{"compound": "vacancy-ordered double perovskite Cs2PtBr6", "space_group": "Fm-3m", "system": "(110) surface, 7.5 Å film", "method": "r²SCAN", "surface energy per unit area [J m⁻²]": 0.12}
{"compound": "Ga3PAs2", "space_group": "Imm2", "system": "(010) surface, 17.8 Å film", "method": "SCAN", "remark": "doubtful: it includes the strain energy of another functional's geometry", "surface energy per unit area [J m⁻²]": 0.73}
{"compound": "AuLi3 (110)", "space_group": "Fm-3m", "system": "8.8 Å thick", "method": "PBE", "remark": "doubtful: it includes the strain energy of another functional's geometry", "surface energy per unit area [J m⁻²]": 0.62}
{"compound": "matlockite-type barium hydride chloride (100)", "system": "4.3 Å thick", "method": "PBE", "remark": "doubtful: it includes the strain energy of another functional's geometry", "surface energy per unit area [J m⁻²]": 0.34}